DFT (r2SCAN) gives a (114) slab of ordered Hf0.5Zr0.5O2 (I41/a, tetragonal) (top layer 4 O, then HfZr, from the bulk band edges) an ionization energy of 8.27 eV.
r²SCAN+U predicts that a (001) slab of beta-Mo8O23 (top layer a half layer of O, then MoO, a half layer of O and 2 O, from the bulk band edges) has an ionization energy of 6.94 eV.
r²SCAN+U gives a (10-1) slab of SrVB2O6 (P-1, triclinic) (top layer O, then a half layer of Sr and B, from the bulk band edges) an ionization energy of 5.66 eV.
r²SCAN+rVV10 gives the (010) surface of C16H20CoN14S2 (P-1) (ending in H (out of 3 H) over 2 H (out of H2N2), C (out of CH), C, H (out of CH), 2 N (out of H2N2), 2 H (out of 3 H) and CHN, from the bulk band edges) an ionization energy of 4.04 eV.
DFT (r2SCAN) gives a (110) slab of lanthanum fluoride molybdate (C2/m, monoclinic) (top layer F, then O, from the bulk band edges) an ionization energy of 8.75 eV.
r²SCAN+U gives a (010) slab of NiV2O10P2 (P21/c, monoclinic) (top layer P, then NiO4, from the bulk band edges) an ionization energy of 6.50 eV.
hybrid DFT (HSE06) gives a (101) slab of C14H28CoN2O12 (P-1, triclinic) (top layer H (out of 3 H), then H (out of C2H), O (out of C2O), H3O2 (out of H5NO2) and HO, from the bulk band edges) an ionization energy of 6.77 eV.
hybrid DFT (HSE06) predicts that a (10-10) slab of PdBaNaH3 (P63/mmc, hexagonal) (top layer BaPdH, then 2 H, from the bulk band edges) has an ionization energy of 3.52 eV.
DFT (r2SCAN) gives the (010) surface of SrSbF5 (Pbcm) (ending in 2 F over Sb, from the bulk band edges) an ionization energy of 7.36 eV.
r²SCAN+U predicts that the (001) surface of BaMnO(BO3) (Pnma) (ending in O over B, 2 O, Ba and O, from the bulk band edges) has an ionization energy of 4.82 eV.
DFT (r2SCAN) gives the (100) surface of Ca4As2S (I-42d) (ending in half a plane of S over 2 Ca, from the bulk band edges) an ionization energy of 3.81 eV.
DFT (r2SCAN) gives a (010) slab of calcium diazide (Fddd, orthorhombic) (top layer 2 N, then CaN2, from the bulk band edges) an ionization energy of 6.40 eV.
hybrid DFT (HSE06) gives a (001) slab of platinum(IV) selenide (Pbca, orthorhombic) (top layer Se, then Pt, from the bulk band edges) an ionization energy of 5.48 eV.
DFT (r2SCAN) gives a (10-10) slab of Mg5CaAs4 (P-3m1, trigonal) (top layer a half layer of CaMg, then Mg2As2, from the bulk band edges) an ionization energy of 3.44 eV.
hybrid DFT (HSE06) predicts that a (10-1) slab of UFeSr2O6 (P21/c, monoclinic) (top layer O, then O, from the bulk band edges) has an ionization energy of 4.70 eV.
DFT (r2SCAN) gives the (310) surface of Y2VO4(PO4) (I-4m2) (ending in O (out of YVO2) over O, O, YP and O, from the bulk band edges) an ionization energy of 7.86 eV.